DFT results

Compound, Space group, Theory, Bulk modulus B0 [GPa]
YCuSiSe4, I-4, r2SCAN+rVV10, 55